formula; space group; functional; result
CsAmI₃; Cmcm; r2SCAN+rVV10 shifted to the HSE06 gap; "zero-frequency electronic refractive index 1.97; clamped-ion dielectric permittivity ε(∞) 3.90; real refractive index (589 nm) 2.20; birefringence Δn at long wavelengths 0.085; birefringence at a wavelength of 589 nm 0.402; direct-transition absorption onset at α = 1 × 10⁴ cm⁻¹ 2.14 eV"
C₁₈H₁₀S₂; P2₁/c; r2SCAN+rVV10 shifted to the HSE06 gap; "zero-frequency electronic refractive index 2.12; clamped-ion dielectric permittivity ε(∞) 4.49; real refractive index (589 nm) 2.32; birefringence Δn at long wavelengths 0.726; birefringence at a wavelength of 589 nm 0.956; direct-transition absorption onset at α = 1 × 10⁴ cm⁻¹ 2.63 eV"
FrCu2BrCl2; P21/m; r2SCAN+rVV10 shifted to the HSE06 gap; "zero-frequency electronic refractive index 1.88; clamped-ion dielectric permittivity ε(∞) 3.52; real refractive index (589 nm) 1.92; birefringence Δn at long wavelengths 0.049; birefringence at a wavelength of 589 nm 0.053; Abbe value 29"
DyPaSe₄; C2/m; r2SCAN+rVV10 shifted to the HSE06 gap; "zero-frequency electronic refractive index 2.59; clamped-ion dielectric permittivity ε(∞) 6.71; real refractive index (589 nm) 2.92; birefringence Δn at long wavelengths 0.365; birefringence at a wavelength of 589 nm 0.563; direct-transition absorption onset at α = 1 × 10⁴ cm⁻¹ 2.23 eV"